{"formula": "single cobalt adatom on copper (100) subjected to 1.5% in-plane biaxial compression", "xc": "transition-state theory on r²SCAN+rVV10", "remark": "not checked against measurements; the prefactor is assumed, and may be tenfold off", "exchange frequency per pathway with a surface atom at 25 °C [s⁻¹]": 2.3e-06, "exchange frequency per pathway with a surface atom at 100 °C [s⁻¹]": 0.011, "exchange frequency per pathway with a surface atom at 250 °C [s⁻¹]": 160, "exchange frequency per pathway with a surface atom at 400 °C [s⁻¹]": 32000}